First-principles data

When Zr2TiPd4As4 [Pm] is calculated with r²SCAN, the electric field gradient Vzz at Ti is -1.31 ×10²¹ V/m², the ηQ(Ti) is 0.38, the abs(CQ) for Ti is 7.85 MHz and the highest-frequency Ti NQR line is 1.66 MHz.